Simulation summary

We ran r²SCAN+rVV10 on Eu1 In17 S9 Sb1 Se8 [#156] (remark: the magnetic order is undecided) and found that its magnetization M is 0.19 μB per atom. When C1 Mo1 V1 [#29] is calculated with DFT-r2SCAN, the magnetization M is 0.00 μB per atom. When Al2 C1 Hg2 [#166] is calculated with DFT-r2SCAN, the magnetization M is 0.00 μB per atom. When Na2 Pb2 Se2 Te1 [#166] is calculated with DFT-r2SCAN, the magnetization M is 0.00 μB per atom. We ran DFT-r2SCAN on B6 Mn1 Re2 [#63] and found that its magnetization M is 0.00 μB per atom. When MnAsO4 (manganese(III) arsenate) [#14] is calculated with DFT-r2SCAN, the magnetization M is 0.00 μB per atom. When LuScP2 [P4/mmm] is calculated with DFT-r2SCAN, the magnetization M is 0.00 μB per atom. When Al2 Ca1 O6 Th1 [#31] is calculated with PBE0, the magnetization M is 0.00 μB per atom. When Cu1 Mn1 O2 [#63] is calculated with r²SCAN+U, the magnetization M is 0.00 μB per atom. We ran HSEsol on Cs1 H3 O4 Ti1 [#166] and found that its magnetization M is 0.00 μB per atom. When Hg6 N8 Zr13 [#164] is calculated with DFT-r2SCAN, the magnetization M is 0.00 μB per atom. When Cs1 In2 Se6 Y3 [#2] is calculated with r²SCAN+rVV10, the magnetization M is 0.00 μB per atom.